First-principles data

C11H11N3O (P-1) by r²SCAN+rVV10 shifted to the HSE06 gap → static refractive index n(0) 1.76, clamped-ion dielectric permittivity ε(∞) 3.09, index of refraction at 589 nm 1.80, birefringence Δn at long wavelengths 0.256, optical anisotropy Δn (589 nm) 0.285, Abbe number V_d 25
C11H14N4O9Zn (P-1) by r²SCAN+rVV10 shifted to the HSE06 gap → static refractive index n(0) 1.69, clamped-ion dielectric permittivity ε(∞) 2.85, index of refraction at 589 nm 1.72, birefringence Δn at long wavelengths 0.274, optical anisotropy Δn (589 nm) 0.303, Abbe number V_d 27
K2Mg(SO4)2·2H2O (P-1) by r²SCAN shifted to the HSE06 gap → static refractive index n(0) 1.54, clamped-ion dielectric permittivity ε(∞) 2.37, index of refraction at 589 nm 1.55, birefringence Δn at long wavelengths 0.035, optical anisotropy Δn (589 nm) 0.036, Abbe number V_d 89
C14H14CdN4O4 (Iba2) by r²SCAN+rVV10 shifted to the HSE06 gap → static refractive index n(0) 1.85, clamped-ion dielectric permittivity ε(∞) 3.41, index of refraction at 589 nm 1.93, birefringence Δn at long wavelengths 0.464, optical anisotropy Δn (589 nm) 0.573, Abbe number V_d 13
Sr2AgUS5 (Cmc2_1) by r²SCAN+rVV10 shifted to the HSE06 gap → static refractive index n(0) 2.53, clamped-ion dielectric permittivity ε(∞) 6.41, index of refraction at 589 nm 2.83, birefringence Δn at long wavelengths 0.249, optical anisotropy Δn (589 nm) 0.399, direct absorption edge (α = 1 μm⁻¹) 1.52 eV
C6H18CoHgN4S5Sb2 (P-1) by r²SCAN+rVV10 shifted to the HSE06 gap → static refractive index n(0) 2.22, clamped-ion dielectric permittivity ε(∞) 4.92, index of refraction at 589 nm 2.37, birefringence Δn at long wavelengths 0.198, optical anisotropy Δn (589 nm) 0.297, Abbe number V_d 8.3
Ba3Bi2(PO4)4 (C2/c) by r²SCAN shifted to the HSE06 gap + SOC → static refractive index n(0) 1.81, clamped-ion dielectric permittivity ε(∞) 3.28, index of refraction at 589 nm 1.84, birefringence Δn at long wavelengths 0.054, optical anisotropy Δn (589 nm) 0.062, Abbe number V_d 38
Li3AuSe2 (Ibam) by r²SCAN shifted to the HSE06 gap → static refractive index n(0) 2.36, clamped-ion dielectric permittivity ε(∞) 5.59, index of refraction at 589 nm 2.51, birefringence Δn at long wavelengths 0.106, optical anisotropy Δn (589 nm) 0.107, Abbe number V_d 12